formula & space group & case & theory & result \\
\hline
AuCa & Cmcm, no. 63 & (110) facet, outermost layer Au, subsurface Ca & r2SCAN meta-GGA & work function φ 3.46 eV \\
AuK5P2 & P63/mmc, no. 194 & (0001) facet, outermost layer K, subsurface P, from the bulk band edges & HSE06 hybrid DFT & electron affinity χ 0.84 eV \\